Computed values

| Crystal | Symmetry | System | Method | Remark | Result |
|---|---|---|---|---|---|
| Pt3Pd2 | - | (110) film, about 8 Å thick ({100} on the underlying cubic axes), with Ni for the outermost Pd | LDA | - | DOS near EF (about ±0.2 eV) 1.942 states/eV per atom; spin polarization ratio near the Fermi energy -19.00 %; maximum site-projected spin moment 0.752 Bohr magnetons |
| Co2Pt3Ni | P4/mmm | - | GGA-PBEsol | - | unit-cell parameter a 2.663 angstrom; unit-cell edge length c 21.84 angstrom |
| Zr6TiBi2 | P-62m | Hf substituting for Zr (14-fold site), 8.33% Hf | HSE | - | DOS near EF (about ±0.4 eV) 0.534 states/eV per atom |
| orthorhombic Ga2AsSb (100) | Pmn21, orthorhombic | thickness t = 6.2 Å | HSE | - | E_vac − E_VBM 5.18 eV |
| cubic MoCs2Br6 | Fm-3m, cubic | Te_Br defect, 1 out of 24 | AM05 | - | DOS near EF (about ±0.4 eV) 0.384 states/eV per atom; spin polarization ratio near the Fermi energy 96.98 %; total magnetic moment per cell 7 Bohr magnetons; maximum site-projected spin moment 1.748 Bohr magnetons |
| Cd4ZnS4Se | Imm2 | (010) surface, 8.1 Å film | LDA | doubtful: it includes the strain energy of another functional's geometry | γ_surf 0.50 J/m^2 |
| rhombohedral Pb4MgS2Se3 (11-20) | R3m, rhombohedral | thickness t = 8.3 Å | HSE | doubtful: the cells may differ in a second way, such as a distortion that only some of them made, so their differences needn't come from the stated change | computed direct gap Eg,dir 2.253 eV |
| hexagonal NiCuO2 | P63/mmc, hexagonal | Co_Ni defect, 1 out of 8 | mBEEF | - | DOS near EF (about ±0.4 eV) 0.383 states/eV per atom; spin polarization ratio near the Fermi energy 95.53 %; total magnetic moment per cell 7 Bohr magnetons; maximum site-projected spin moment 1.158 Bohr magnetons |
| monoclinic Nb2Ta2HfC5 | C2/m, monoclinic | - | r²SCAN | - | unit-cell parameter a 10.07 angstrom; b lattice parameter 4.500 angstrom; unit-cell edge length c 7.119 angstrom |
| tetragonal NbScO4 | I41/a, tetragonal | - | GGA-PBEsol | - | εs 39.0 |
| tetragonal Zn3Pt4Ta | P4/mmm, tetragonal | - | PET-MAD-S 1.6 (machine-learned potential) | - | bulk modulus B 176 GPa |
| tetragonal NbLaPO (100) | P4/nmm, tetragonal | thickness t = 10.0 Å | HISS | - | computed band gap 0.00 eV |